DFT results

PBEsol predicts that a sheet of PtSe2 (on the lattice of ZrSe2) has an E_vac − E_CBM of 4.40 eV. PBE predicts that a freestanding sheet of gallium monotelluride (GaTe) (under an in-plane biaxial strain of +1.5%) has an E_vac − E_CBM of 3.98 eV. LDA gives a freestanding sheet of stannous sulfide (SnS) an E_vac − E_CBM of 3.42 eV. LDA predicts that a freestanding sheet of HfSSe (in the PtSSe lattice) has an E_vac − E_CBM of 5.34 eV. SCAN predicts that a freestanding sheet of Bi₄S₃Se₃ has an E_vac − E_CBM of 5.28 eV. PBEsol predicts that a freestanding sheet of SnZrF₆ has an E_vac − E_CBM of 2.03 eV. r²SCAN gives a freestanding sheet of SnBiSbTe₄ (remark: doubtful) an E_vac − E_CBM of 4.30 eV. r²SCAN predicts that a freestanding sheet of InGaSe₂ (uniaxial strain ε_xx = +3.2%, x ∥ shortest lattice vector) (remark: doubtful) has an E_vac − E_CBM of 4.28 eV. PBEsol predicts that a freestanding sheet of Bi₃SbSe₆ has an E_vac − E_CBM of 5.10 eV. r²SCAN gives a freestanding sheet of indium(II) selenide (InSe) an E_vac − E_CBM of 4.24 eV. PBEsol gives a freestanding sheet of Mo₂SeTe₃ (uniaxial Δa/a_0 = +1% at fixed transverse dimensions, with a the shortest lattice vector) (remark: doubtful) an E_vac − E_CBM of 4.04 eV. PBEsol predicts that a freestanding sheet of ZrSnS₄ (under an in-plane biaxial strain of +1%) has an E_vac − E_CBM of 6.32 eV. HSE06@PBE gives a freestanding sheet of PbBi₂Se₄ (ΔL/L_0 = +3% along the in-plane direction orthogonal to a shortest lattice vector, other dimensions clamped) an E_vac − E_CBM of 5.10 eV. HSE06 predicts that a freestanding sheet of rubidium fluoride (RbF) (in the CsF lattice) has an E_vac − E_CBM of 0.89 eV. PBE0@PBE gives a freestanding sheet of gallium monoselenide (GaSe) an E_vac − E_CBM of 3.13 eV. rVV10 predicts that a freestanding sheet of HfZrSe₄ has an E_vac − E_CBM of 5.13 eV.